Relaxed structures from a DFT study of the etch step (*N)Si(OH)3 + H2O(g) → *NH + Si(OH)4(g) (H2O breaking the last Si-N back bond, with a neighbouring group of the surface as the proton's relay; once the site has reacted with 2 H2O) on β-Si3N4(0001) with 6.0 NH2 and 6.0 NH per nm²

They can include metastable forms, forms that only their symmetry keeps from distorting, and reference structures, such as a clean host or a free molecule. Many lattices were held, and may come from another functional. Learned potentials proposed many of the starting structures, and made any amorphous part.

A slab (48 H, 68 N, 3 O and 45 Si atoms), relaxed in r2SCAN+rVV10 with the first 60 atoms held:
164
Lattice="13.1581 0 0 -6.5791 11.3953 0 0 0 22.5" pbc="T T F"
H 10.907 0.976 6
H 6.859 1.361 6
H 1.971 1.461 6
H 4.328 4.775 6
H 0.28 5.159 6
H 8.55 5.26 6
H -2.251 8.573 6
H 6.859 8.958 6
H 1.971 9.058 6
H 4.546 1.866 6.36
H -0.657 2.727 6.36
H 9.269 3.005 6.359
H -2.033 5.664 6.36
H 5.922 6.525 6.36
H 2.689 6.803 6.359
H 4.546 9.463 6.36
H -0.657 10.323 6.36
H -3.89 10.602 6.359
N 8.772 0 7.197
Si 10.487 0.212 7.197
Si 7.731 1.379 7.197
Si 1.52 2.207 7.197
N -0.203 2.392 7.197
N 4.609 2.426 7.197
N 8.752 2.779 7.197
N 2.193 3.798 7.197
Si 3.908 4.011 7.197
Si 1.152 5.177 7.197
Si 8.099 6.006 7.197
N -1.97 6.225 7.197
N 6.376 6.191 7.197
N 2.173 6.577 7.197
N -4.386 7.597 7.197
Si -2.672 7.809 7.197
Si 7.731 8.975 7.197
Si 1.52 9.804 7.197
N -0.203 9.989 7.197
N 4.609 10.023 7.197
N -4.406 10.375 7.197
N 4.386 0 8.649
N 10.985 1.02 8.649
N 1.97 1.372 8.649
N 6.783 1.406 8.649
Si 5.059 1.591 8.649
Si -1.152 2.42 8.649
Si 9.251 3.586 8.649
N -2.193 3.799 8.649
N 4.406 4.818 8.649
N 0.203 5.205 8.649
N 8.549 5.171 8.649
Si -1.52 5.389 8.649
Si 5.427 6.218 8.649
Si 2.672 7.384 8.649
N 4.386 7.597 8.649
N -2.173 8.617 8.649
N 1.97 8.969 8.649
N 6.782 9.003 8.649
Si 5.059 9.188 8.649
Si -1.152 10.017 8.649
Si -3.908 11.183 8.649
N 8.766 0.002 10.127
Si 10.485 0.2 10.097
Si 7.737 1.395 10.102
Si 1.5 2.214 10.091
N -0.224 2.4 10.092
N 4.631 2.422 10.091
N 8.761 2.797 10.099
Si 3.916 4 10.115
Si 1.158 5.187 10.123
Si 8.083 6.003 10.1
N -1.936 6.214 10.103
N 6.357 6.181 10.093
N 2.179 6.591 10.091
N 8.774 7.59 10.131
Si -2.661 7.794 10.102
Si 7.742 8.982 10.1
Si 1.508 9.805 10.1
N -0.215 9.986 10.091
N 4.617 10.015 10.09
N -4.379 10.368 10.09
N 2.196 3.798 10.169
N 1.989 1.328 11.453
Si -1.178 2.408 11.541
Si 2.679 7.402 11.544
Si -3.882 11.182 11.537
N 10.972 1.003 11.551
N 6.793 1.431 11.557
Si 5.072 1.595 11.552
Si 9.25 3.611 11.56
N 4.395 4.804 11.581
N 0.247 5.195 11.605
N 8.539 5.184 11.556
Si -1.477 5.385 11.569
Si 5.412 6.213 11.553
N 4.396 7.61 11.63
N -2.173 8.615 11.55
N 1.959 8.974 11.552
N 6.805 9.052 11.559
Si 5.082 9.195 11.55
Si -1.147 10.005 11.555
N -2.187 3.805 11.657
N -2.17 11.391 11.657
H 2.172 1.965 12.225
N -0.206 2.381 12.945
N 4.512 2.455 12.918
N 8.753 2.729 12.941
N -2.05 6.262 12.918
N 6.449 6.276 12.901
N 2.227 6.504 12.911
N -0.149 10.004 12.939
N 4.571 10.06 12.935
Si 10.465 0.226 13.018
Si 7.72 1.366 13.016
Si 8.132 6.05 13.002
Si -2.678 7.842 13.012
Si 7.72 9.004 13.031
Si 1.544 9.796 13.02
N -4.41 10.4 12.988
H 0.233 1.484 13.115
Si 3.937 4.064 13.091
Si 1.158 5.192 13.119
N 8.762 0 13.177
N -4.381 7.646 13.176
H 4.137 1.799 13.599
H 9.502 2.697 13.632
N 2.234 3.871 13.559
H -2.446 5.639 13.622
H 2.959 6.522 13.621
H 6.089 6.926 13.6
H 4.166 9.423 13.623
H -3.611 10.246 13.614
H -0.491 10.685 13.618
H -0.724 2.678 13.761
H 2.006 0.551 14.026
H -0.497 6.212 14.349
N 6.705 1.307 14.415
N 4.55 4.959 14.419
N 8.672 5.211 14.415
N -2.232 8.743 14.416
N 6.721 8.92 14.434
N 2.109 8.961 14.42
N 10.857 1.08 14.48
H 6.051 2.068 14.545
H 8.35 4.258 14.526
H 5.541 5.149 14.455
N 0.217 5.512 14.516
O 2.359 1.243 14.63
H 1.787 8.015 14.58
H -1.251 8.944 14.559
H 6.048 9.662 14.574
H 11.805 1.175 14.817
Si 1.951 2.8 14.871
H -0.195 4.723 14.995
H 10.254 0.806 15.246
H 7.184 1.082 15.277
H 4.171 4.676 15.314
H 8.574 5.734 15.276
H -2.676 8.435 15.271
H 7.227 8.723 15.288
H 2.078 9.503 15.274
O 0.439 2.867 15.554
O 2.964 3.198 16.127
H 3.366 2.426 16.535
H 0.509 3.106 16.483

A slab (48 H, 68 N, 3 O and 45 Si atoms), relaxed in r2SCAN+rVV10 with the first 60 atoms held:
164
Lattice="13.1581 0 0 -6.5791 11.3953 0 0 0 22.5" pbc="T T F"
H 10.91 0.98 6
H 6.86 1.36 6
H 1.97 1.46 6
H 4.33 4.77 6
H 0.28 5.16 6
H 8.55 5.26 6
H -2.25 8.57 6
H 6.86 8.96 6
H 1.97 9.06 6
H 4.55 1.87 6.36
H -0.66 2.73 6.36
H 9.27 3 6.36
H -2.03 5.66 6.36
H 5.92 6.52 6.36
H 2.69 6.8 6.36
H 4.55 9.46 6.36
H -0.66 10.32 6.36
H -3.89 10.6 6.36
N 8.77 0 7.2
Si 10.49 0.21 7.2
Si 7.73 1.38 7.2
Si 1.52 2.21 7.2
N -0.2 2.39 7.2
N 4.61 2.43 7.2
N 8.75 2.78 7.2
N 2.19 3.8 7.2
Si 3.91 4.01 7.2
Si 1.15 5.18 7.2
Si 8.1 6.01 7.2
N -1.97 6.22 7.2
N 6.38 6.19 7.2
N 2.17 6.58 7.2
N 8.768 7.6 7.2
Si -2.67 7.81 7.2
Si 7.73 8.98 7.2
Si 1.52 9.8 7.2
N -0.2 9.99 7.2
N 4.61 10.02 7.2
N -4.41 10.38 7.2
N 4.39 0 8.65
N 10.98 1.02 8.65
N 1.97 1.37 8.65
N 6.78 1.41 8.65
Si 5.06 1.59 8.65
Si -1.15 2.42 8.65
Si 9.25 3.59 8.65
N -2.19 3.8 8.65
N 4.41 4.82 8.65
N 0.2 5.2 8.65
N 8.55 5.17 8.65
Si -1.52 5.39 8.65
Si 5.43 6.22 8.65
Si 2.67 7.38 8.65
N 4.39 7.6 8.65
N -2.17 8.62 8.65
N 1.97 8.97 8.65
N 6.78 9 8.65
Si 5.06 9.19 8.65
Si -1.15 10.02 8.65
Si -3.91 11.18 8.65
N 8.764 0.01 10.125
Si 10.482 0.202 10.1
Si 7.733 1.403 10.105
Si 1.51 2.211 10.085
N -0.22 2.397 10.092
N 4.633 2.426 10.089
N 8.765 2.8 10.101
Si 3.918 4.002 10.115
Si 1.158 5.187 10.126
Si 8.085 5.999 10.105
N -1.932 6.213 10.107
N 6.358 6.175 10.097
N 2.173 6.596 10.1
N 8.776 7.585 10.129
Si -2.659 7.795 10.105
Si 7.742 8.975 10.101
Si 1.507 9.815 10.097
N -0.215 9.987 10.094
N 4.62 10.019 10.093
N -4.383 10.362 10.088
N 2.194 3.8 10.172
N 2.056 1.337 11.428
Si 5.063 1.588 11.55
Si -1.185 2.392 11.54
Si 2.687 7.431 11.536
N 1.964 8.992 11.548
Si -3.879 11.165 11.541
N 10.965 1.002 11.561
N 6.786 1.438 11.558
Si 9.253 3.607 11.566
N 4.374 4.816 11.584
N 0.249 5.189 11.624
N 8.548 5.181 11.558
Si -1.486 5.386 11.576
Si 5.413 6.213 11.558
N 4.401 7.615 11.63
N -2.171 8.608 11.554
N 6.807 9.033 11.557
Si 5.09 9.201 11.554
Si -1.147 9.997 11.56
N -2.175 3.799 11.665
N -2.166 11.381 11.662
H 2.369 1.944 12.18
H 0.68 2.79 12.798
H 0.249 1.26 12.866
N -0.147 2.202 12.908
N 4.464 2.457 12.894
N 8.751 2.731 12.944
N -2.041 6.265 12.926
N 6.447 6.253 12.907
N 2.219 6.588 12.933
N -0.151 9.987 12.946
N 4.574 10.07 12.935
Si 10.451 0.229 13.03
Si 7.709 1.374 13.019
Si 8.134 6.036 13.01
Si -2.684 7.847 13.022
Si 7.723 8.995 13.033
Si 1.543 9.802 13.023
N -4.44 10.387 12.959
Si 3.913 4.065 13.088
Si 1.158 5.287 13.125
N 8.749 0.005 13.175
N -4.384 7.631 13.179
H 9.507 2.675 13.629
N 2.195 3.932 13.561
H -2.427 5.643 13.636
H 2.971 6.583 13.621
H 6.088 6.897 13.612
H 4.204 9.431 13.64
H -0.497 10.668 13.623
H 4.173 1.846 13.652
H -3.747 10.424 13.705
N 6.686 1.309 14.408
N 4.541 4.92 14.43
N 8.679 5.202 14.42
H -0.415 6.352 14.423
N -2.229 8.723 14.437
N 6.721 8.899 14.436
N 2.117 8.998 14.44
N 10.829 1.108 14.465
H -0.016 2.55 14.507
H 8.375 4.245 14.544
H 5.534 5.084 14.496
H 6.034 2.067 14.567
N 0.229 5.578 14.556
H 1.792 8.061 14.635
H -1.25 8.93 14.581
H 6.095 9.674 14.614
H 11.771 1.322 14.751
H -0.306 4.799 14.93
Si 1.938 3.288 15.16
H 10.271 0.841 15.264
H 7.153 1.053 15.268
O 3.006 2.047 15.329
H 4.083 4.838 15.329
H 8.611 5.728 15.282
H -2.675 8.41 15.289
H 7.221 8.643 15.278
H 2.101 9.57 15.274
O 0.404 2.801 15.388
H 2.919 1.535 16.136
H 1.712 5.12 16.288
O 2.302 4.354 16.357

A slab (50 H, 68 N, 4 O and 45 Si atoms), relaxed in r2SCAN+rVV10 with the first 60 atoms held:
167
Lattice="13.1581 0 0 -6.5791 11.3953 0 0 0 25" pbc="T T F"
H 10.91 0.98 6
H 6.86 1.36 6
H 1.97 1.46 6
H 4.33 4.77 6
H 0.28 5.16 6
H 8.55 5.26 6
H -2.25 8.57 6
H 6.86 8.96 6
H 1.97 9.06 6
H 4.55 1.87 6.36
H -0.66 2.73 6.36
H 9.27 3 6.36
H -2.03 5.66 6.36
H 5.92 6.52 6.36
H 2.69 6.8 6.36
H 4.55 9.46 6.36
H -0.66 10.32 6.36
H -3.89 10.6 6.36
N 8.77 0 7.2
Si 10.49 0.21 7.2
Si 7.73 1.38 7.2
Si 1.52 2.21 7.2
N -0.2 2.39 7.2
N 4.61 2.43 7.2
N 8.75 2.78 7.2
N 2.19 3.8 7.2
Si 3.91 4.01 7.2
Si 1.15 5.18 7.2
Si 8.1 6.01 7.2
N -1.97 6.22 7.2
N 6.38 6.19 7.2
N 2.17 6.58 7.2
N 8.768 7.6 7.2
Si -2.67 7.81 7.2
Si 7.73 8.98 7.2
Si 1.52 9.8 7.2
N -0.2 9.99 7.2
N 4.61 10.02 7.2
N -4.41 10.38 7.2
N 4.39 0 8.65
N 10.98 1.02 8.65
N 1.97 1.37 8.65
N 6.78 1.41 8.65
Si 5.06 1.59 8.65
Si -1.15 2.42 8.65
Si 9.25 3.59 8.65
N -2.19 3.8 8.65
N 4.41 4.82 8.65
N 0.2 5.2 8.65
N 8.55 5.17 8.65
Si -1.52 5.39 8.65
Si 5.43 6.22 8.65
Si 2.67 7.38 8.65
N 4.39 7.6 8.65
N -2.17 8.62 8.65
N 1.97 8.97 8.65
N 6.78 9 8.65
Si 5.06 9.19 8.65
Si -1.15 10.02 8.65
Si -3.91 11.18 8.65
N 8.764 0.007 10.123
Si 10.483 0.201 10.097
Si 7.736 1.401 10.101
Si 1.502 2.213 10.093
N -0.22 2.4 10.084
N 4.632 2.423 10.09
N 8.758 2.803 10.1
Si 3.92 4.001 10.124
Si 1.156 5.188 10.128
Si 8.084 6.002 10.104
N -1.936 6.215 10.105
N 6.356 6.179 10.1
N 2.18 6.591 10.097
N -4.383 7.589 10.133
Si -2.659 7.795 10.104
Si 7.744 8.982 10.102
Si 1.509 9.812 10.096
N -0.213 9.981 10.092
N 4.619 10.017 10.092
N -4.379 10.366 10.094
N 2.196 3.802 10.181
N 2.011 1.33 11.448
N 10.97 1.007 11.542
Si 5.069 1.574 11.54
Si -1.176 2.406 11.532
Si 2.685 7.422 11.536
N 1.967 8.987 11.548
Si -3.881 11.177 11.549
N 6.792 1.43 11.554
Si 9.249 3.611 11.562
N 4.397 4.8 11.606
N 0.246 5.216 11.619
N 8.533 5.186 11.563
Si -1.486 5.384 11.571
Si 5.412 6.214 11.561
N 4.401 7.616 11.635
N -2.162 8.601 11.558
N 6.813 9.051 11.565
Si 5.091 9.205 11.554
Si -1.14 9.993 11.558
N -2.166 11.373 11.65
N -2.187 3.806 11.65
H 2.217 1.961 12.218
N -0.161 2.396 12.875
N 4.467 2.418 12.888
N 8.754 2.734 12.941
N -2.053 6.248 12.934
N 6.439 6.285 12.923
N 2.228 6.537 12.915
N -0.138 10.003 12.941
N 4.581 10.071 12.935
Si 10.484 0.244 13.022
Si 7.727 1.366 13.01
H 0.409 1.575 13.021
Si 8.129 6.051 13.011
Si -2.677 7.839 13.022
Si 7.731 9.016 13.039
Si 1.557 9.813 13.015
N -4.406 10.408 13.001
Si 3.94 4.022 13.11
Si 1.171 5.207 13.108
N 8.779 0.009 13.174
N -4.381 7.645 13.181
H 4.141 1.788 13.617
H 9.512 2.684 13.623
N 2.26 3.949 13.637
H -2.505 5.619 13.602
H 2.946 6.61 13.628
H 6.125 7.005 13.579
H 4.189 9.44 13.634
H -3.619 10.282 13.644
H -0.477 10.693 13.614
H -0.541 2.732 13.742
H 5.647 5.098 14.295
H -0.637 6.073 14.309
N 6.695 1.305 14.391
N 8.675 5.213 14.416
N -2.223 8.736 14.422
N 6.719 8.909 14.436
N 2.122 8.983 14.424
H 2.191 0.884 14.546
N 10.876 1.122 14.456
H 6.06 2.089 14.473
H 8.373 4.255 14.538
N 4.767 4.635 14.508
N 0.132 5.433 14.494
H 1.736 8.064 14.596
H -1.246 8.959 14.556
H 6.072 9.671 14.591
H 11.82 1.307 14.764
O 2.62 1.576 15.072
Si 1.951 3.083 15.134
H 4.217 5.188 15.156
H 10.298 0.877 15.25
H 7.174 1.175 15.274
H -0.073 3.79 15.316
H 8.605 5.734 15.281
H 0.658 5.752 15.304
H -2.666 8.448 15.284
H 7.227 8.696 15.286
H 2.095 9.545 15.266
O 0.368 2.929 15.51
H 5.14 3.346 15.85
H 4.768 1.925 16.331
O 2.639 3.872 16.378
O 5.097 2.773 16.655
H 3.481 3.513 16.73

A slab (50 H, 68 N, 4 O and 45 Si atoms), relaxed in r2SCAN+rVV10 with the first 60 atoms held:
167
Lattice="13.1581 0 0 -6.5791 11.3953 0 0 0 25" pbc="T T F"
H 10.91 0.98 6
H 6.86 1.36 6
H 1.97 1.46 6
H 4.33 4.77 6
H 0.28 5.16 6
H 8.55 5.26 6
H -2.25 8.57 6
H 6.86 8.96 6
H 1.97 9.06 6
H 4.55 1.87 6.36
H -0.66 2.73 6.36
H 9.27 3 6.36
H -2.03 5.66 6.36
H 5.92 6.52 6.36
H 2.69 6.8 6.36
H 4.55 9.46 6.36
H -0.66 10.32 6.36
H -3.89 10.6 6.36
N 8.77 0 7.2
Si 10.49 0.21 7.2
Si 7.73 1.38 7.2
Si 1.52 2.21 7.2
N -0.2 2.39 7.2
N 4.61 2.43 7.2
N 8.75 2.78 7.2
N 2.19 3.8 7.2
Si 3.91 4.01 7.2
Si 1.15 5.18 7.2
Si 8.1 6.01 7.2
N -1.97 6.22 7.2
N 6.38 6.19 7.2
N 2.17 6.58 7.2
N 8.768 7.6 7.2
Si -2.67 7.81 7.2
Si 7.73 8.98 7.2
Si 1.52 9.8 7.2
N -0.2 9.99 7.2
N 4.61 10.02 7.2
N -4.41 10.38 7.2
N 4.39 0 8.65
N 10.98 1.02 8.65
N 1.97 1.37 8.65
N 6.78 1.41 8.65
Si 5.06 1.59 8.65
Si -1.15 2.42 8.65
Si 9.25 3.59 8.65
N -2.19 3.8 8.65
N 4.41 4.82 8.65
N 0.2 5.2 8.65
N 8.55 5.17 8.65
Si -1.52 5.39 8.65
Si 5.43 6.22 8.65
Si 2.67 7.38 8.65
N 4.39 7.6 8.65
N -2.17 8.62 8.65
N 1.97 8.97 8.65
N 6.78 9 8.65
Si 5.06 9.19 8.65
Si -1.15 10.02 8.65
Si -3.91 11.18 8.65
N 8.767 0.01 10.129
Si 10.489 0.208 10.104
Si 7.735 1.4 10.103
Si 1.498 2.21 10.098
N -0.224 2.401 10.097
N 4.635 2.423 10.091
N 8.757 2.8 10.098
Si 3.916 3.996 10.1
Si 1.153 5.185 10.125
Si 8.087 5.998 10.105
N -1.937 6.214 10.101
N 6.358 6.184 10.098
N 2.179 6.589 10.096
N 8.776 7.584 10.133
Si -2.658 7.793 10.104
Si 7.743 8.976 10.099
Si 1.507 9.815 10.098
N -0.216 9.985 10.095
N 4.617 10.018 10.091
N -4.384 10.362 10.089
N 2.199 3.801 10.172
N 2.005 1.332 11.45
Si 5.069 1.572 11.543
Si 5.41 6.23 11.546
Si 2.668 7.418 11.54
N 1.965 8.99 11.547
Si -3.9 11.175 11.548
N 10.986 1.005 11.555
N 6.79 1.43 11.561
Si -1.163 2.414 11.57
Si 9.25 3.6 11.563
N -2.193 3.806 11.645
N 4.399 4.812 11.575
N 0.244 5.194 11.606
N 8.513 5.167 11.564
Si -1.485 5.381 11.566
N 4.388 7.615 11.638
N -2.173 8.602 11.556
N 6.799 9.015 11.554
Si 5.081 9.204 11.551
Si -1.154 9.994 11.56
N -2.179 11.378 11.654
H 2.13 1.9 12.283
N 4.496 2.426 12.916
N 8.757 2.719 12.945
N -2.067 6.253 12.912
N 6.415 6.261 12.943
N 2.186 6.54 12.909
N -0.15 9.994 12.941
N 4.569 10.061 12.937
Si 10.483 0.243 13.031
Si 7.722 1.356 13.02
N -0.255 2.423 12.984
Si 3.861 3.996 12.992
Si 8.126 6.025 13.015
Si -2.694 7.837 13.02
Si 7.722 8.989 13.024
Si 1.544 9.807 13.015
N -4.43 10.355 12.951
Si 1.151 5.185 13.116
H 0.536 1.832 13.172
N 8.759 7.616 13.185
N 2.196 11.393 13.179
H 3.948 1.782 13.493
H 6.149 7.048 13.547
H 9.528 2.641 13.613
N 2.267 3.928 13.586
H -2.456 5.619 13.61
H 4.175 9.423 13.627
H -0.492 10.669 13.627
H -0.407 3.117 13.702
H 2.764 6.763 13.71
H -3.74 10.412 13.698
H 5.647 5.17 14.124
N 6.693 1.281 14.406
N 4.744 4.756 14.438
N 8.642 5.178 14.421
N 0.075 5.314 14.447
H -0.632 6.031 14.356
N -2.236 8.713 14.432
N 6.703 8.885 14.422
N 2.086 8.966 14.437
N 10.861 1.117 14.466
O 2.325 1.468 14.477
H 5.945 1.958 14.474
H 8.412 4.199 14.518
H -1.256 8.915 14.569
H 6.058 9.652 14.566
H 1.605 0.859 14.661
H 11.799 1.444 14.653
H 1.599 8.108 14.667
H 4.164 5.464 14.889
H 4.803 4.001 15.142
Si 2.188 3.069 15.199
H 10.4 0.782 15.302
H 7.157 1.142 15.293
H 0.592 5.376 15.321
H 8.604 5.679 15.297
H -2.678 8.408 15.289
H 7.212 8.68 15.273
H 2.115 9.567 15.252
H 3.904 1.816 15.821
O 0.7 2.635 15.837
O 3.71 2.751 15.952
O 2.24 4.638 16.042
H 0.252 3.388 16.232
H 2.53 4.503 16.949

A slab (50 H, 68 N, 4 O and 45 Si atoms), relaxed in r2SCAN+rVV10 with the first 60 atoms held:
167
Lattice="13.1581 0 0 -6.5791 11.3953 0 0 0 25" pbc="T T F"
H 10.91 0.98 6
H 6.86 1.36 6
H 1.97 1.46 6
H 4.33 4.77 6
H 0.28 5.16 6
H 8.55 5.26 6
H -2.25 8.57 6
H 6.86 8.96 6
H 1.97 9.06 6
H 4.55 1.87 6.36
H -0.66 2.73 6.36
H 9.27 3 6.36
H -2.03 5.66 6.36
H 5.92 6.52 6.36
H 2.69 6.8 6.36
H 4.55 9.46 6.36
H -0.66 10.32 6.36
H -3.89 10.6 6.36
N 8.77 0 7.2
Si 10.49 0.21 7.2
Si 7.73 1.38 7.2
Si 1.52 2.21 7.2
N -0.2 2.39 7.2
N 4.61 2.43 7.2
N 8.75 2.78 7.2
N 2.19 3.8 7.2
Si 3.91 4.01 7.2
Si 1.15 5.18 7.2
Si 8.1 6.01 7.2
N -1.97 6.22 7.2
N 6.38 6.19 7.2
N 2.17 6.58 7.2
N 8.768 7.6 7.2
Si -2.67 7.81 7.2
Si 7.73 8.98 7.2
Si 1.52 9.8 7.2
N -0.2 9.99 7.2
N 4.61 10.02 7.2
N -4.41 10.38 7.2
N 4.39 0 8.65
N 10.98 1.02 8.65
N 1.97 1.37 8.65
N 6.78 1.41 8.65
Si 5.06 1.59 8.65
Si -1.15 2.42 8.65
Si 9.25 3.59 8.65
N -2.19 3.8 8.65
N 4.41 4.82 8.65
N 0.2 5.2 8.65
N 8.55 5.17 8.65
Si -1.52 5.39 8.65
Si 5.43 6.22 8.65
Si 2.67 7.38 8.65
N 4.39 7.6 8.65
N -2.17 8.62 8.65
N 1.97 8.97 8.65
N 6.78 9 8.65
Si 5.06 9.19 8.65
Si -1.15 10.02 8.65
Si -3.91 11.18 8.65
N 8.768 0.017 10.129
Si 10.491 0.21 10.107
Si 7.732 1.403 10.104
Si 1.509 2.214 10.09
N -0.217 2.397 10.103
N 4.633 2.419 10.096
N 8.755 2.8 10.097
N 2.196 3.805 10.135
Si 3.915 3.996 10.092
Si 1.149 5.186 10.122
Si 8.085 5.999 10.105
N -1.955 6.208 10.098
N 6.359 6.184 10.099
N 2.174 6.594 10.104
N 8.776 7.585 10.131
Si -2.661 7.792 10.103
Si 7.741 8.973 10.098
Si 1.51 9.822 10.095
N -0.216 9.984 10.097
N 4.619 10.018 10.095
N -4.389 10.364 10.089
N 2.029 1.346 11.445
Si 2.667 7.431 11.543
N 1.985 9.014 11.546
Si 5.084 9.19 11.549
Si -3.901 11.176 11.544
N 10.987 1.006 11.564
N 6.787 1.432 11.565
Si 5.063 1.571 11.556
Si -1.145 2.401 11.576
Si 9.25 3.6 11.559
N 10.965 3.794 11.645
N 4.404 4.796 11.557
N 0.221 5.209 11.592
N 8.515 5.168 11.565
Si -1.499 5.38 11.563
Si 5.407 6.206 11.553
N 4.39 7.604 11.642
N -2.169 8.589 11.561
N 6.798 8.995 11.551
Si -1.157 9.987 11.562
N -2.178 11.374 11.659
H 2.192 1.961 12.241
N 4.497 2.426 12.942
N 8.753 2.726 12.946
Si 3.756 3.967 12.935
N -2.057 6.237 12.935
N 2.125 6.63 12.935
N -0.148 9.988 12.942
N 4.577 10.054 12.936
N -4.445 10.352 12.93
Si 10.487 0.228 13.026
Si 7.721 1.364 13.021
N -0.199 2.351 13.02
H 0.732 2.793 12.978
Si 8.107 6.012 13.02
N 6.398 6.218 12.96
Si -2.697 7.827 13.027
Si 7.721 8.98 13.02
Si 1.545 9.82 13.01
Si 1.177 5.203 13.071
N 8.779 0.009 13.182
N 8.754 7.602 13.183
N 2.168 3.889 13.327
H 3.998 1.793 13.569
H 9.522 2.665 13.615
H -2.519 5.604 13.592
H 6.12 6.983 13.583
H -0.496 10.659 13.628
H -0.697 2.891 13.725
H 4.24 9.415 13.652
H 2.568 7.007 13.763
H -3.876 10.536 13.751
H 1.243 1.261 14.143
H 5.562 4.903 14.299
N 6.703 1.276 14.411
N 4.554 4.761 14.434
N 8.654 5.174 14.425
H -0.656 5.903 14.377
N -2.24 8.7 14.436
N 6.715 8.89 14.434
N 10.894 1.102 14.458
H 5.94 1.931 14.508
H 8.406 4.201 14.543
N 0.167 5.318 14.507
N 2.056 9.002 14.473
H 4.152 5.681 14.605
H -1.265 8.916 14.585
H 6.127 9.7 14.592
H 11.862 1.265 14.698
O 1.933 1.165 14.827
H 1.429 8.266 14.776
H 4.292 4.144 15.22
H 2.169 9.663 15.233
H 10.341 0.874 15.273
H 7.148 1.063 15.293
H 0.706 5.699 15.282
H 8.638 5.69 15.293
H -2.713 8.45 15.292
H 7.259 8.693 15.266
H 0.339 3.81 15.427
Si 1.838 2.175 16.092
O 0.528 3.112 16.112
O 3.31 2.944 16.247
H 3.635 2.835 17.146
O 1.82 1.323 17.501
H 0.948 1.092 17.828

A slab (50 H, 68 N, 4 O and 45 Si atoms), relaxed in r2SCAN+rVV10 with the first 60 atoms held:
167
Lattice="13.1581 0 0 -6.5791 11.3953 0 0 0 25" pbc="T T F"
H 10.91 0.98 6
H 6.86 1.36 6
H 1.97 1.46 6
H 4.33 4.77 6
H 0.28 5.16 6
H 8.55 5.26 6
H -2.25 8.57 6
H 6.86 8.96 6
H 1.97 9.06 6
H 4.55 1.87 6.36
H -0.66 2.73 6.36
H 9.27 3 6.36
H -2.03 5.66 6.36
H 5.92 6.52 6.36
H 2.69 6.8 6.36
H 4.55 9.46 6.36
H -0.66 10.32 6.36
H -3.89 10.6 6.36
N 8.77 0 7.2
Si 10.49 0.21 7.2
Si 7.73 1.38 7.2
Si 1.52 2.21 7.2
N -0.2 2.39 7.2
N 4.61 2.43 7.2
N 8.75 2.78 7.2
N 2.19 3.8 7.2
Si 3.91 4.01 7.2
Si 1.15 5.18 7.2
Si 8.1 6.01 7.2
N -1.97 6.22 7.2
N 6.38 6.19 7.2
N 2.17 6.58 7.2
N 8.768 7.6 7.2
Si -2.67 7.81 7.2
Si 7.73 8.98 7.2
Si 1.52 9.8 7.2
N -0.2 9.99 7.2
N 4.61 10.02 7.2
N -4.41 10.38 7.2
N 4.39 0 8.65
N 10.98 1.02 8.65
N 1.97 1.37 8.65
N 6.78 1.41 8.65
Si 5.06 1.59 8.65
Si -1.15 2.42 8.65
Si 9.25 3.59 8.65
N -2.19 3.8 8.65
N 4.41 4.82 8.65
N 0.2 5.2 8.65
N 8.55 5.17 8.65
Si -1.52 5.39 8.65
Si 5.43 6.22 8.65
Si 2.67 7.38 8.65
N 4.39 7.6 8.65
N -2.17 8.62 8.65
N 1.97 8.97 8.65
N 6.78 9 8.65
Si 5.06 9.19 8.65
Si -1.15 10.02 8.65
Si -3.91 11.18 8.65
N 8.771 0.012 10.128
Si 10.492 0.209 10.106
Si 7.735 1.399 10.103
Si 1.503 2.212 10.094
N -0.222 2.393 10.104
N 4.633 2.417 10.095
N 8.751 2.802 10.098
N 2.197 3.798 10.127
Si 3.913 3.995 10.091
Si 1.15 5.181 10.122
Si 8.083 6 10.104
N -1.958 6.211 10.098
N 6.358 6.191 10.101
N 2.179 6.588 10.098
N 8.771 7.589 10.135
Si -2.664 7.791 10.099
Si 7.739 8.98 10.101
Si 1.512 9.816 10.097
N -0.214 9.983 10.095
N 4.618 10.017 10.094
N -4.386 10.367 10.094
N 2.002 1.338 11.462
Si 2.662 7.412 11.547
N 1.977 8.999 11.548
Si -3.892 11.187 11.544
N 10.987 1.006 11.563
N 6.794 1.422 11.562
Si 5.074 1.578 11.555
Si -1.152 2.413 11.58
Si 9.244 3.603 11.562
N 10.955 3.802 11.642
N 4.408 4.794 11.555
N 0.224 5.202 11.58
N 8.508 5.172 11.569
Si -1.486 5.378 11.561
Si 5.403 6.204 11.553
N 4.389 7.602 11.643
N -2.178 8.599 11.556
N 6.799 9.034 11.563
Si 5.074 9.19 11.551
Si -1.153 9.992 11.555
N -2.175 11.378 11.654
H 2.178 1.973 12.245
N 4.532 2.433 12.94
N 8.751 2.723 12.95
Si 3.75 3.952 12.927
N -2.045 6.241 12.932
N 2.12 6.59 12.923
N -0.157 9.991 12.942
N 4.556 10.045 12.94
Si 10.473 0.227 13.02
Si 7.721 1.357 13.023
N -0.27 2.401 13.048
Si 8.107 6.024 13.018
N 6.394 6.228 12.967
Si -2.689 7.814 13.011
Si 7.723 8.997 13.025
Si 1.535 9.805 13.012
N -4.392 10.373 12.991
H 0.736 2.578 13.066
Si 1.171 5.156 13.087
N 8.756 7.62 13.179
N 2.191 11.39 13.182
N 2.165 3.83 13.285
H 4.036 1.8 13.57
H 9.519 2.653 13.62
H -2.474 5.607 13.607
H 6.116 7.004 13.575
H 4.161 9.402 13.624
H -3.57 10.179 13.576
H -0.488 10.686 13.614
H -0.653 3.119 13.658
H 2.547 6.95 13.766
H 2.125 0.373 14.216
H 5.519 5.014 14.249
N 10.903 1.104 14.448
N 6.704 1.263 14.414
N 4.535 4.762 14.434
N 8.66 5.189 14.425
N -2.26 8.732 14.415
N 6.706 8.913 14.427
H 11.886 1.359 14.494
H 5.949 1.928 14.508
H 8.405 4.215 14.524
N 0.252 5.315 14.532
H -1.278 8.944 14.535
N 2.044 8.98 14.467
H 6.053 9.678 14.543
H -0.606 5.843 14.555
H 4.033 5.619 14.659
H 1.463 8.195 14.742
O 2.622 1.019 14.775
H 4.391 4.104 15.207
H 0.275 4.538 15.178
H 2.108 9.628 15.244
H 10.544 0.708 15.308
H 7.17 1.082 15.293
H 8.59 5.696 15.296
H -2.669 8.383 15.272
H 7.223 8.748 15.283
Si 2.108 1.756 16.103
O 0.692 2.57 16.104
H -0.067 2.067 16.411
O 3.311 2.838 16.428
H 3.164 3.322 17.246
O 1.921 0.685 17.339
H -4.042 11.344 17.327
